Calculated properties

* NbW2Mo5 (I4/mmm): DFT-r2SCAN enthalpy of formation -0.05 eV per atom
* Rb6AuI2Br3 (C2/m): r²SCAN+rVV10 enthalpy of formation -1.58 eV per atom
* Hf2PtAu6 (C2/m): DFT-r2SCAN enthalpy of formation -0.47 eV per atom
* Rh2Pt6Cu (C2/m): DFT-r2SCAN enthalpy of formation -0.05 eV per atom
* LaNiIrAs2 (P4/nmm): DFT-r2SCAN enthalpy of formation -0.91 eV per atom
* ZnMn2O4 (I41/a): r²SCAN+U enthalpy of formation -1.95 eV per atom [expt.: ZnMn2O4 (hetaerolite, I41/amd): formation enthalpy = -1337 kJ/mol (298.15 K)]
* TlPuTeO6 (Ima2): r²SCAN+U enthalpy of formation -1.83 eV per atom
* HfNiPdSn (F-43m): DFT-r2SCAN enthalpy of formation -0.55 eV per atom
* Mo2Rh9Pd (P4/mmm): DFT-r2SCAN enthalpy of formation -0.16 eV per atom
* Li4Y3USe8 (R-3m): DFT-r2SCAN enthalpy of formation -1.86 eV per atom
* Na2SbO(OH)5 (P-1): DFT-r2SCAN enthalpy of formation -1.41 eV per atom
* CaEuO(BO3) (Pnma): DFT-r2SCAN enthalpy of formation -3.12 eV per atom